crystal; space group; case; method; remark; result
tetragonal RbCaF₃; P4/mbm; point defect Cs_Rb, 1 out of 6; r²SCAN; -; "unit-cell edge length a 6.294 Å; c 4.470 Å; average of the 12 shortest interatomic distances from the doping site 3.188 Å; relative variation of the volume per atom 1.090 %"
monoclinic Mg₂Cd₂STe₃; Pm; -; GGA-PBEsol; -; "unit-cell edge length a 7.659 Å; cell parameter along the b axis 4.434 Å; c 7.709 Å"
trigonal MgZrPd; P31m; point defect Ta_Zr, 1 out of 9; r²SCAN; -; "unit-cell edge length a 7.361 Å; c 3.601 Å; average of the 11 shortest interatomic distances from the doping site 2.946 Å; relative variation of the volume per atom -1.128 %"
tetragonal CoCuAl; I4mm; -; r²SCAN; -; "unit-cell edge length a 2.839 Å; c 8.610 Å; density 7.154 g/cm^3; mean nearest-neighbour distance 2.432 Å; mean bond length at the Co site for 8-fold coordination 2.445 Å"
rutile-type SiO₂; -; vanadium atom occupying a Si lattice site, 1 out of 16; HSE; -; "unit-cell edge length a 4.196 Å; c 2.681 Å; average of the 6 shortest interatomic distances from the doping site 1.873 Å; relative variation of the volume per atom 1.492 %"
hexagonal HfB₂; -; point defect Ta_Hf, 1 out of 8; r²SCAN; -; "unit-cell edge length a 3.130 Å; c 3.453 Å; average of the 12 shortest interatomic distances from the doping site 2.487 Å; relative variation of the volume per atom -1.180 %"
tetragonal ordered PdGe₀.₅Si₀.₅; P4mm; -; r²SCAN; -; "unit-cell edge length a 3.438 Å; c 5.062 Å"
tetragonal Co₂ZrSi₂; I4/mmm; point defect Cu_Si, 1 out of 10; r²SCAN; -; "unit-cell edge length a 3.732 Å; c 9.563 Å; average of the 5 shortest interatomic distances from the doping site 2.322 Å; relative variation of the volume per atom 0.285 %"
triclinic MgCd₅S₂Te₄; P1; -; r²SCAN; -; "unit-cell edge length a 4.449 Å; cell parameter along the b axis 7.735 Å; c 11.81 Å"
Cd2HgTe3; P3m1; Se substituting for Te (next to 3 Cd and 1 Hg), 1 in 12; r²SCAN; -; "unit-cell edge length a 4.621 Å; c 11.29 Å; average of the 4 shortest interatomic distances from the doping site 2.707 Å; relative variation of the volume per atom -1.563 %"
orthorhombic LiSrBi; Pnma; point defect Ca_Sr, 1 out of 8; r²SCAN; -; "unit-cell edge length a 8.145 Å; cell parameter along the b axis 4.888 Å; c 8.644 Å; average of the 16 shortest interatomic distances from the doping site 3.705 Å; relative variation of the volume per atom -1.233 %"
rhombohedral PdAu₂Sn₃; R3̄c; point defect Ga_Sn, 8.33% Ga doping; r²SCAN; -; "unit-cell edge length a 7.293 Å; c 16.85 Å; average of the 6 shortest interatomic distances from the doping site 2.710 Å; relative variation of the volume per atom -1.419 %"
rhombohedral PtPd₃In₄; R3; point defect Co_Pd, 1 out of 12; r²SCAN; -; "unit-cell edge length a 7.402 Å; c 9.024 Å; average of the 13 shortest interatomic distances from the doping site 2.976 Å; relative variation of the volume per atom -0.236 %"
hexagonal Mo₂Rh₃Co₃; P6̄m2; point defect Mn_Co, 1 out of 9; r²SCAN; -; "unit-cell edge length a 5.317 Å; c 4.267 Å; average of the 12 shortest interatomic distances from the doping site 2.674 Å; relative variation of the volume per atom 0.969 %"
monoclinic TiCo₃; C2/m; -; r²SCAN; doubtful; "unit-cell edge length a 8.777 Å; cell parameter along the b axis 5.068 Å; c 6.922 Å"
trigonal Hf₂TiSe₃Te₃; P3m1; point defect I_Te (site 1 of 3), 1 out of 12; r2SCAN+D3(BJ); -; "unit-cell edge length a 3.786 Å; c 19.48 Å; average of the 3 shortest interatomic distances from the doping site 2.941 Å; relative variation of the volume per atom -0.068 %"